Simulation summary

| Formula | Symmetry | System | Method | Lowest optical-branch frequency at the BZ center (negative for an imaginary mode) [1/cm] |
|---|---|---|---|---|
| AgCuSn4 | P4/mmm | - | LDA | 51.15 |
| stannite Cu2ZnSiTe4 | - | +1.5% [110] uniaxial strain, lateral dimensions fixed | PET-OMAD-S (machine-learned potential) | 52.29 |
| ordered AgInSe0.5S0.5Te | P1 | - | SevenNet-0 (machine-learned potential) | 31.06 |
| Na4BaP2 | R-3m | in the Na4RaP2 lattice | PBEsol | 60.93 |
| PbSnSSe | P2/m | - | LDA | 22.87 |
| InAgZn | P-6m2 | - | r2SCAN | 25.16 |
| NaAg3ZrSe4 | P-43m | - | PET-OMAD-S (machine-learned potential) | 37.15 |
| SrTi2C2 | I4/mmm | in the SrMn2C2 lattice | r2SCAN | 108.6 |